Simulation summary

Al(C<sub>2</sub>H<sub>5</sub>)<sub>3</sub>Cl(ads) on Al<sub>3</sub>Ti(110) with Al termination / rev-vdW-DF2 / q<sub>Bader</sub>(ads) -0.91 e / change in work function due to adsorption of one adsorbate per 1.4 nm² 0.30 eV / harmonic ν<sub>max</sub> of the adsorbate 2999 1/cm
a-TiO<sub>2</sub> (4.1 OH/nm²), reaction MoF6 → MoF5* + F*, 1.46 nm² of surface per supercell / rev-vdW-DF2//r²SCAN+rVV10 (remark: r2SCAN+rVV10 missed its lab check on barriers; a lower path may exist; one patch of a glass that a learned potential made) / activation barrier from the adsorbed state 0.45 eV / E<sub>TS</sub> relative to the separated reactants -0.17 eV
gaseous AlH3(SMe2), name: (dimethyl sulfide)trihydridoaluminium / r²SCAN-D4//ωB97X-D3(BJ) (remark: not checked against measurements) / VIE 9.46 eV / adiabatic ionization energy 8.59 eV / adiabatic electron affinity (anion is a weakly bound complex of fragments) 0.57 eV / negative-ion vertical detachment energy (ion made up of loosely held fragments) 3.57 eV
outward diffusion of N at the Si-terminated MnP-type RhSi(011) surface, axes b < a < c, 1.3 N atoms/nm², from its most stable site 2.15 to 4.3 Å deep to that up to 2.15 Å deep / r²SCAN+rVV10 on rescaled rev-vdW-DF2 geometries (remark: not checked against measurements; a whole plane shifted sideways, so it may depend on the slab's size) / overall activation barrier E<sub>a</sub> (not ZPE-corrected) 1.25 eV
the gas-phase dissociative ionization e⁻ + B(vinyl)3 → B(vinyl)2 + C2H3⁺ + 2 e⁻ / r²SCAN-D4//ωB97X-D3(BJ) (remark: not checked against measurements) / thermochemical onset at 0 K 12.80 eV
hexagonal wurtzite GaN containing scandium on 16.7% of cation sites, arranged as whole columns along [0001], σ = 0, Ga<sub>40</sub>Sc<sub>8</sub>N<sub>48</sub> supercell, monodomain / DFT-HSE06 (remark: not checked against measurements) / elastic constant C<sub>11</sub> 324 GPa / elastic constant C<sub>12</sub> 140 GPa / elastic constant C<sub>13</sub> 111 GPa / elastic constant C<sub>33</sub> 321 GPa / elastic constant C<sub>44</sub> 90 GPa
elementary step MoO<sub>2</sub>Cl<sub>2</sub>(ads) + H(ads) → MoO<sub>2</sub>Cl(ads) + HCl(ads) on the Si-terminated (110) surface of Mo<sub>5</sub>Si<sub>3</sub> / rev-vdW-DF2 (remark: this method missed its lab check) / transition-state energy relative to the separately adsorbed reactants 1.61 eV
Li single atom + 2 V_S2 (adjacent columns) in free-standing 1H-WS<sub>2</sub> monolayer, as adsorbed, periodic sheet model with 77 atoms / r²SCAN+rVV10 / HOMO energy referenced to vacuum at the atom-bearing face -5.04 eV / bottom empty electronic level, measured from the vacuum level on the side where the atom sits -4.57 eV
wurtzite GaN doped with 8.33% La on the cation sites, (0001)-oriented film at 0% biaxial strain, single Ga<sub>44</sub>La<sub>4</sub>N<sub>48</sub> special quasirandom structure / DFT (LDA) (remark: the same calculation in HSE06 missed its lab check) / calculated bandgap energy (counting any defect levels) 1.61 eV
gas-phase dissociative ionization e⁻ + AlMe2(NMe2) → AlMe(NMe2) + CH3⁺ + 2 e⁻ / B2GP-PLYP-D3(BJ)//ωB97X-D3(BJ) (remark: not checked against measurements) / thermochemical onset at 0 K 13.27 eV
elemental ruthenium (space group P6<sub>3</sub>/mmc, No. 194), step along [0001] on the (10-10) surface, monolayer-high step on the unreconstructed (2-1-10) vicinal surface, 4.0 Å wide terraces with closely spaced top two planes, edge termination second lowest in PBEsol energy, with 5-fold coordinated Ru as its least coordinated atom / DFT-PBEsol (remark: the same calculation in r2SCAN+rVV10 missed its lab check) / E<sub>step</sub> per period along the step 1281 meV / step energy per unit length 302.4 meV/Å
isolated neutral Zr–Re diatomic system, b = 0 trajectory on the lowest electronic state found, as a function of relative translational energy / scalar-relativistic r²SCAN (remark: not checked against measurements; r2SCAN's free Zr atom has a configuration that isn't the lowest in CCSD(T); lacks spin-orbit coupling, which matters here) / apsis of the collision at 1 eV 1.693 angstrom / apsis of the collision at 3 eV 1.639 angstrom / apsis of the collision at 10 eV 1.525 angstrom / apsis of the collision at 30 eV 1.370 angstrom / apsis of the collision at 100 eV 1.153 angstrom
Al(CH<sub>3</sub>)<sub>2</sub>* + MoO<sub>2</sub>Br<sub>2</sub>* → Al(CH<sub>3</sub>)<sub>2</sub>Br* + MoO<sub>2</sub>Br* on Mo(111) / harmonic transition-state theory on rev-vdW-DF2 (remark: this method missed its lab check on barriers; the barrier may be too low, as DFT didn't follow the whole path) / log10 of the forward rate coefficient in s⁻¹ per surface site at 200 °C, for unit coverages of the reactants 5.9 / log10 of the forward rate coefficient in s⁻¹ per surface site at 300 °C, for unit coverages of the reactants 7.0 / log10 of the forward rate coefficient in s⁻¹ per surface site at 400 °C, for unit coverages of the reactants 7.8 / log10 of the reverse rate constant in s⁻¹ at 300 °C, per site at unit coverages 4.1
an adlayer of OH on Pt(111), 1.29 nm² cell / r²SCAN+rVV10//rev-vdW-DF2 / mean formation energy per adsorbate at 17.1 per nm², against H<sub>2</sub>O(g) and H<sub>2</sub>(g) 0.67 eV
rutile phase of TiO<sub>2</sub>, (101) film strained 25% of the way to the lattice of RhO2, space group P21/c, the ideal rutile cell's axes / DFT (LDA) (remark: the same calculation in r2SCAN+rVV10 missed its lab check; r2SCAN+rVV10 missed a lab check of how strain shifts anatase's soft mode; undoped rutile TiO2 comes out much too soft) / a-axis soft-mode frequency 128 1/cm / soft phonon frequency for polarization along b 138 1/cm / soft phonon frequency for polarization along c 128 1/cm / relative contribution of the soft mode to the lattice dielectric constant along a 0.48 / b-axis soft-mode contribution normalized to the b-axis ionic dielectric constant 0.96 / soft-mode dielectric strength normalised to the sum over all polar phonons (E ∥ c) 0.57
Sr/Ti co-substituted GaN in the layered hexagonal phase, kept flat, with cation-site fractions of 8.33% and 8.33%, respectively, zero stress, one Ga<sub>40</sub>Sr<sub>4</sub>Ti<sub>4</sub>N<sub>48</sub> special quasirandom structure (SQS) / r²SCAN+rVV10 / mean Bader charge on Ga atoms 1.67 e / mean Bader charge on Sr atoms 1.41 e / mean Bader charge on Ti atoms 2.07 e / mean Bader charge on N atoms -1.68 e
methylated amorphous SiO<sub>2</sub> as a model for SiOCH, with 2.8 Si–CH<sub>3</sub> nm⁻² and 1.4 OH nm⁻², MoCl5 adsorbed on a full inhibitor layer of butylphosphonic acid (bound by BuPO3H2 + OH* → PC4H10O3* + H2O; 0.7 per nm²), 1.45 nm² of surface per supercell / transition-state theory on r²SCAN+rVV10 (remark: not checked against measurements; one patch of a glass that a learned potential made; the slab may have a lower form; with estimated vibrations) / Arrhenius E<sub>a</sub> for molecular desorption at 400 °C 1.40 eV / log10 of the frequency factor for molecular desorption in s⁻¹ at 400 °C 17.8 / decadic logarithm of the molecular desorption rate constant in s⁻¹ at 250 °C 4.2 / decadic logarithm of the molecular desorption rate constant in s⁻¹ at 400 °C 7.3 / decadic logarithm of the molecular desorption rate constant in s⁻¹ at 550 °C 9.2
OH/H-terminated Si<sub>0.5</sub>Ge<sub>0.5</sub>(100) (OH on Si and H on Ge in each dimer, alternating sides of the row), etch step (*Ge)(*GeH)(*Si)Si(OH) + HF(g) + H2O(g) → (*GeH)(*Si)SiF(OH) + *GeH + H2O(g) (HF breaking the Si-Ge back bond, with H2O as the proton's relay), target Si bound before the step to O at 1.66 Å, another Si at 2.36 Å and two Ge neighbours at 2.39 and 2.47 Å, 2.39 Å bond severed, in-plane cell area 1.22 nm² / transition-state theory on RPBE//r²SCAN+rVV10 (remark: r2SCAN+rVV10 missed its lab check on barriers; one random arrangement of the alloy) / base-10 logarithm of the first-order rate constant in s⁻¹ for reaction of the adsorbed reactant at 25 °C -21.2 / base-10 logarithm of the first-order rate constant in s⁻¹ for reaction of the adsorbed reactant at 250 °C -6.7 / base-10 logarithm of the first-order rate constant in s⁻¹ for reaction of the adsorbed reactant at 600 °C 1.0
(Zn, Mo)-codoped w-GaN with Zn on 25% and Mo on 8.33% of cation sites, zero stress, one Ga<sub>32</sub>Zn<sub>12</sub>Mo<sub>4</sub>N<sub>48</sub> special quasirandom structure (SQS) / r²SCAN+rVV10 / mean Bader charge on Ga atoms 1.66 e / mean Bader charge on Mo atoms 2.23 e / mean Bader charge on Zn atoms 1.12 e / mean Bader charge on N atoms -1.57 e
gaseous SiMe(NMe2)3, name: tris(dimethylamino)(methyl)silane / ωB97M-V//ωB97X-D3(BJ) / change in cation energy upon geometry optimization from the neutral structure -0.68 eV
wurtzite ZnO with Mg on 33.3% of the cation sites, (0001) film at -3% biaxial strain, one quasi-random Zn32Mg16O48 cell, single domain / DFT-PBEsol (remark: the same calculation in r2SCAN+rVV10 missed its lab check) / d33,f (clamped film, out-of-plane) 3.87 pm/V
Ga<sub>2</sub>O<sub>3</sub> in the amorphous state, H atom (nearest O at 0.979 and 2.42 Å; its O has Ga at 2.11 Å (which has 5 O), Ga at 2.13 Å (5 O), Ga at 2.24 Å (6 O)) at interstitial H (charge 0; as a hydroxyl; nearest metals Ga at 2.2 Å, Ga at 2.6 Å, Ga at 2.7 Å, Ga at 2.7 Å and Ga at 2.7 Å) / LAK on r²SCAN geometries (remark: a learned potential made the glass; this form is never the stable one in HSE06) / s-projected atomic spin population (PAW sphere) -0.006 electrons
tetragonal (P42/nmc) Hf0.5Zr0.5O2 with Er on 6.25% of the cation sites and compensating vacancies on 1.56% of the O sites, clamped to the polar phase's (111) plane at -2% biaxial strain, in its own lowest orientation, one quasi-random Hf15Zr15Er2O63 cell / HSE06 on r²SCAN+rVV10 geometries (remark: not checked against measurements; the tetragonal cell is distorted, and is tetragonal only on average; 4f levels left out) / calculated bandgap energy (counting any defect levels) 5.81 eV
cubic zinc telluride, Ge-for-Zn substitution / DFT-HSE06 / zero-phonon transition energy for electron capture by the q = +1 defect 1.46 eV / reorganisation energy λ for electron capture by a centre of charge +1 0.34 eV / mean energy of the phonons coupled to electron capture by a center of charge +1 18 meV / lower limit on the Huang–Rhys factor for electron capture by a center of charge +1 19.6 / classical barrier for electron capture by multiphonon emission at a center of charge +1 0.90 eV / PL peak position for radiative electron capture by the +1 charge state 1.11 eV
wurtzite AlN doped with 33.3% Ga on the cation sites, no applied stress, one SQS realization with cell contents Al<sub>32</sub>Ga<sub>16</sub>N<sub>48</sub>, uniformly poled (one domain) / DFT-r2SCAN (remark: not checked against measurements) / piezoelectric coefficient e<sub>33</sub> 1.15 C/m2 / piezoelectric coefficient e<sub>31</sub> -0.51 C/m2 / piezoelectric coefficient e<sub>15</sub> -0.31 C/m2 / effective piezoelectric stress coefficient e<sub>31</sub>,f of a clamped film -0.80 C/m2
antipolar o-ZrO<sub>2</sub> (Pbca) with 3.12% Ba cation substitution compensated by 1.56% vacancies on the O sublattice, -2% biaxial strain relative to the polar phase's (001) plane, lowest-energy orientation for this phase, one Zr<sub>31</sub>BaO<sub>63</sub> SQS cell / r²SCAN+rVV10 / effective number of nearest neighbors of Ba 7.1 / average bond length of Ba 2.621 angstrom / effective number of nearest neighbors of Zr 6.7 / average bond length of Zr 2.145 angstrom / effective number of nearest neighbors of O 3.3 / average bond length of O 2.144 angstrom
dimerized Si(100)-(2×1), θ(H) = 1 ML, one H on every dimer atom, reaction Si-H* + SiCl4 → Si-SiCl3* + HCl (ligand exchange on a hydrogen-ended surface), slab model with a 1.18 nm² lateral cell / transition-state theory on rev-vdW-DF2//r²SCAN+rVV10 (remark: not checked against measurements) / log₁₀ of the first-order rate constant for reaction from the adsorbed state, in s⁻¹, at 300 °C -2.9 / log₁₀ of the first-order rate constant for reaction from the adsorbed state, in s⁻¹, at 400 °C -0.5
pristine TiN(100), reaction BuCN → C5H8N* + H* (by C-H scission, with the H going to the surface's N; BuCN = pentanenitrile), 1.16 nm² of surface per supercell / rev-vdW-DF2//r²SCAN+rVV10 (remark: r2SCAN+rVV10 missed its lab check on barriers) / activation barrier from the adsorbed state 1.19 eV / E<sub>TS</sub> relative to the separated reactants 0.27 eV
adsorbed iridium cluster of 3 atoms on single-layer MoTe<sub>2</sub>, lowest in energy among the heaped or upright isomers / r²SCAN+rVV10 / minimum Ir–Ir distance within the cluster 2.40 angstrom / shortest adsorbate–Te(surface) distance 2.48 angstrom / net atomic charge summed over the cluster, Bader method -0.88 e / net Hirshfeld spin moment of the cluster 2.3 Bohr magnetons / adhesion energy relative to the free cluster frozen in its supported geometry (positive = bound) 5.57 eV
the gas-phase reaction YCl3(PMe3) → YCl3 + PMe3 / PBE0-D3(BJ) / Y-P internuclear distance to the outgoing ligand in the undissociated reactant 2.827 angstrom / cumulative Wiberg-Mayer bond order of the leaving ligand to the remaining fragment 0.55 / relaxed stretching force constant of the bond being broken 77 N/m / q<sub>Bader</sub>(leaving ligand) in the reactant 0.15 e / D<sub>e</sub> (frozen fragment geometries) 167 kJ/mol
short-circuited NiAl(110)/wurtzite AlN(0001)/NiAl(110) capacitor, 8 cation planes in the film, lattice mismatch taken up by straining the CsCl-type NiAl, sharp-interface monodomain model / r²SCAN+rVV10 (remark: not checked against measurements; the electrode is strained by up to 6.0%) / P<sub>z</sub>(mid-film structure) − P<sub>z</sub>(layered hexagonal) at zero field 136.4 μC/cm2 / D at the film center 137.6 μC/cm2 / perpendicular strain ε<sub>⊥</sub> at the centre of the film, measured from bulk with the same in-plane lattice 0.1 %
gaseous RuCl3Br, name: bromotrichlororuthenium / binary-encounter-Bethe (BEB) theory on Hartree-Fock orbitals with an ωB97M-V threshold (remark: not checked against measurements; Hartree-Fock's electronic state may differ from DFT's; a ground state's spin is unsure) / maximum total electron-impact ionization cross section 16.9 Å² / energy of the electron-impact ionisation cross-section maximum 72 eV